{"compound": "Ge4RuP4", "space_group": "P1, triclinic", "system": "(001) plane strained biaxially by -1.5%", "method": "DFT (PBEsol)", "remark": "without LO-TO splitting", "top optical phonon [cm⁻¹]": 425}
{"compound": "Zn2Pb3S2Se3", "space_group": "R3m, rhombohedral", "method": "PET-OMat-S (machine-learned potential)", "remark": "without LO-TO splitting", "top optical phonon [cm⁻¹]": 250}
{"compound": "CsHF", "space_group": "C2/m, monoclinic", "method": "PET-MAD-S 1.6 (machine-learned potential)", "remark": "without LO-TO splitting", "top optical phonon [cm⁻¹]": 4230}
{"compound": "Ni2ZrSi2", "space_group": "I4/mmm, tetragonal", "system": "(001) plane strained biaxially by +1.2%", "method": "hybrid DFT (HSE06)", "remark": "without LO-TO splitting", "top optical phonon [cm⁻¹]": 481}
{"compound": "GaSCl", "space_group": "P21/m, monoclinic", "system": "at the lattice parameters of AlSCl", "method": "HSE06+D3", "remark": "without LO-TO splitting", "top optical phonon [cm⁻¹]": 445}
{"compound": "full-Heusler SnPd2Ti", "method": "BEEF-vdW", "remark": "without LO-TO splitting", "top optical phonon [cm⁻¹]": 168}
{"compound": "NbHf3N4", "space_group": "I4/mmm, tetragonal", "method": "DFT (PBEsol)", "remark": "without LO-TO splitting", "top optical phonon [cm⁻¹]": 548}
{"compound": "Mg2Ti3", "space_group": "R-3m, rhombohedral", "system": "(0001) plane strained biaxially by -0.8%", "method": "DFT (PBEsol)", "remark": "without LO-TO splitting", "top optical phonon [cm⁻¹]": 313}